We ran r²SCAN+U on the Ni₄O₆Ti (103) surface (Fddd) and found that its ionization potential (IP) is 5.51 eV.
When Li4MoFe8 (I4/m) is calculated with r²SCAN, with faces that a learned potential relaxed and DFT didn't, the 5 nm particle formation energy from slabs optimized with a machine learning potential rather than DFT is 0.414 eV/atom.
When Au₂C₆Cl₄Ti₉ (P-31m) is calculated with r²SCAN, the ρ is 5.76 g/cm^3, the energy relative to competing phases is 78 meV/atom, the atomization energy per atom is 5.89 eV/atom and the Fermi-level density of states is 0.28 per eV per atom.
When Au₂BaGeS₄ (I222) is calculated with r²SCAN, the net spin moment is 0.00 μ_B/atom.
When Nb3Co3CuInSn2 (Imm2) is calculated with r²SCAN, the average volume per atom is 16.3 A^3/atom.
We ran r²SCAN+rVV10 on C₃₆La₇O₆ (P-31m) and found that its average volume per atom is 12.1 A^3/atom.
We ran HSE06 on Ca₈O₉ (Immm) and found that its calculated bandgap energy is 5.18 eV.
When the Pt₂TaW (111) surface (P4/mmm) is calculated with r²SCAN, the work function φ is 5.01 eV.